Computed values

Task: estimate the r2SCAN result for Ag at the Σ11 (332)[1-10] symmetric tilt grain boundary in fcc Cu (substituting for Cu, 0.83 solute atoms per nm²).
Answer: shortest Ag-Cu distance 2.58 Å, Bader charge of the Ag solute -0.12 e and expansion normal to the boundary, relative to the clean one 0.03 Å